PBEsol predicts that Co2VTiAs2 in P-4m2, #115 has a bulk modulus B of 183 GPa. PBEsol gives InFe3 in Pm-3m, #221 a bulk modulus B of 171 GPa. MACE-MPA-0 (machine-learned potential) gives MgSr2BN3 in P4/mmm, #123 a bulk modulus B of 82 GPa. PET-OMAD-S (machine-learned potential) gives ordered PbS0.8Se0.2 in I4/mmm, #139 a bulk modulus B of 53 GPa.